compound, symmetry, case, measured, functional, remark, result
As1 Ge1, "Pbam, orthorhombic", -, -, HSE06, -, energy of formation -0.06 eV per atom
Al5 Au3 Y2, "Cmc2_1, orthorhombic", element: Al, -, "r2SCAN, harmonic", -, "lowest optical phonon at Γ (negative if imaginary) by r2SCAN 48 cm⁻¹; highest phonon at Γ without the LO shift by r2SCAN 348 cm⁻¹; lowest phonon among the waves that double the cell (negative if imaginary) by r2SCAN 29 cm⁻¹; most imaginary phonon (negative, or 0 if there is none) by r2SCAN 0 cm⁻¹; top of the phonon spectrum by r2SCAN 349 cm⁻¹; mean phonon frequency by r2SCAN 179 cm⁻¹"
Bi2 Ca1 Hg2 Na2 Sr1, "I-42d, tetragonal", "temperature: 300, bands: hse06, carriers: holes, doping: 19", -, "AMSET without the carriers' screening of phonons (r2SCAN's bands fitted to HSE06's, with spin-orbit coupling)", -, Seebeck coefficient with 10¹⁹ holes per cm³ at 300 K by AMSET 263 μV/K; peak power factor with holes at 300 K by AMSET 67.2 μW/(cm K²); peak power factor with holes at 300 K by AMSET along the best axis 75.6 μW/(cm K²); ratio of the best axis's peak power factor with holes at 300 K by AMSET to the worst axis's at that doping 1.2; peak figure of merit with holes at 300 K for an assumed lattice 0.81
Al2 N3 Sc1, "Cmc2_1, orthorhombic", -, -, "r2SCAN, harmonic", -, "lowest optical phonon at Γ (negative if imaginary) by r2SCAN 217 cm⁻¹; highest phonon at Γ without the LO shift by r2SCAN 736 cm⁻¹; lowest phonon among the waves that double the cell (negative if imaginary) by r2SCAN 122 cm⁻¹; most imaginary phonon (negative, or 0 if there is none) by r2SCAN 0 cm⁻¹; top of the phonon spectrum by r2SCAN 867 cm⁻¹; mean phonon frequency by r2SCAN 477 cm⁻¹"
HgCd2ZnSe4, Pmn21, temperature: 300, -, r2SCAN+rVV10, -, lattice thermal conductivity in its best direction at 300 K by the Boltzmann equation in r2SCAN 1.30 W/(m K); mean lattice thermal conductivity with one isotope of each element at 300 K by the Boltzmann equation in r2SCAN 1.20 W/(m K); share of the heat-carrying phonons' scattering that is by four-phonon collisions in r2SCAN with dispersion forces at 300 K 32 %; free path beyond which half of the heat is carried at 300 K by the Boltzmann equation in r2SCAN 27.4 nm; lattice thermal conductivity along a at 300 K by the Boltzmann equation in r2SCAN 1.30 W/(m K); lattice thermal conductivity along b at 300 K by the Boltzmann equation in r2SCAN 1.06 W/(m K)
Ti4SiC3, R-3m, -, -, r2SCAN, -, volume 11.5 Å³ per atom
Na2 O4 W1, "Fd-3m, cubic", -, -, HSE06, -, computed least direct gap 6.82 eV
Au3 Zr1, "Pmmn, orthorhombic", -, -, r2SCAN+rVV10, -, computed band gap 0.00 eV
Se2 Sn2 Te1 Tl1, "Imm2, orthorhombic", -, -, r2SCAN, -, energy of formation -0.35 eV per atom
O6 Pb2 Ti1 Zr1, "I4mm, tetragonal", -, -, HSE06, -, computed least direct gap 3.95 eV; density 7.93 g/cm³; energy above competing phases 41 meV/atom
Cu4MgNb2Te8, C222, temperature: 300, -, r2SCAN, -, lattice thermal conductivity in its best direction at 300 K by the Boltzmann equation in r2SCAN 3.99 W/(m K); mean lattice thermal conductivity with one isotope of each element at 300 K by the Boltzmann equation in r2SCAN 2.82 W/(m K); share of the heat-carrying phonons' scattering that is by four-phonon collisions at 300 K by the Boltzmann equation in r2SCAN 12.4 %; free path beyond which half of the heat is carried at 300 K by the Boltzmann equation in r2SCAN 65.0 nm; lattice thermal conductivity along a at 300 K by the Boltzmann equation in r2SCAN 3.27 W/(m K); lattice thermal conductivity along b at 300 K by the Boltzmann equation in r2SCAN 1.10 W/(m K)
Hf1 S1 Te1, "P2/m, monoclinic", temperature: 600, -, scattering in proportion to the density of states in r2SCAN with spin-orbit coupling, -, "Seebeck coefficient without doping at 600 K, with scattering in proportion to the density of states 103 μV/K"
Cd2 I2 Mg2 Te3, "I-4m2, tetragonal", "gap: HSE06, wavelength: 193, period: 100, width: 30, height: 150", -, "Meep, on r2SCAN with the gap of HSE06", -, wire-grid extinction ratio at 193 nm 28.9 dB; wire-grid transmittance at 193 nm 27 %
CdI2-type TiCl2, "P-3m1, trigonal", -, -, HSE06+D3, the magnetic order is undecided, largest atomic moment 1.49 μB; magnetisation 0.00 T; lead of parallel spins over the best other order -54 meV per magnetic atom
As2 Ge2 Hf2 Zn1, "P-4m2, tetragonal", -, -, r2SCAN, -, energy of formation -0.62 eV per atom
Be1 Ca1 Mg1 Sb2, "P3m1, trigonal", "temperature: 300, grain: 50", -, "Boltzmann equation in PET-MAD, on a structure that the potential relaxed and DFT didn't", -, share of the lattice thermal conductivity that is tunnelling between modes at 300 K by the Boltzmann equation in a learned potential 3.16 %; share of the heat-carrying phonons' scattering that is by four-phonon collisions at 300 K by the Boltzmann equation in a learned potential 8.3 %; free path beyond which half of the heat is carried at 300 K by the Boltzmann equation in a learned potential 39.9 nm; lattice thermal conductivity along a at 300 K by the Boltzmann equation in a learned potential 3.35 W/(m K); lattice thermal conductivity along b at 300 K by the Boltzmann equation in a learned potential 3.35 W/(m K); lattice thermal conductivity along c at 300 K by the Boltzmann equation in a learned potential 2.94 W/(m K)
Mo1 Ti2 Zn1, "P4/mmm, tetragonal", spin-orbit: if heavy, -, linear response in r2SCAN, -, electron-phonon coupling λ 0.61
Nb2MoO8, Cm, -, -, r2SCAN+rVV10, -, computed band gap 1.90 eV
BaSn2Te3, P-3m1, carriers: both, -, "a model fitted to full electron-phonon transport (PBEsol, on bands fitted to HSE06's, with spin-orbit coupling)", -, "best power factor with electrons, as a mean over directions, by a model fitted to full matrix elements 5.2 μW/(cm K²); best power factor with holes, as a mean over directions, by a model fitted to full matrix elements 4.8 μW/(cm K²)"
KTlBaZn2Si2Te8, P222, -, -, HSE06, -, volume 33.4 Å³ per atom
Ti3O5, Cmcm, -, "refractive index 2.32 (anosovite, at 589 nm, greatest principal value)", r2SCAN+U, -, computed height of the onset of absorption above the band gap 0.04 eV; birefringence at 589 nm 0.538; refractive index at 589 nm 1.80
In2AlAs3, I-4m2, -, -, HSEsol, -, computed least direct gap 1.13 eV; computed band gap with spin-orbit coupling 1.01 eV; density 5.17 g/cm³; energy above competing phases 12 meV/atom
Ge1 Mg2 N4 Si1, "Pmn2_1, orthorhombic", -, -, r2SCAN, -, density 3.83 g/cm³; energy above competing phases 55 meV/atom; cohesive energy 4.89 eV/atom
Ag2 Cu1 Sb1 Se4, "I-42m, tetragonal", -, -, HSE06, -, volume 26.1 Å³ per atom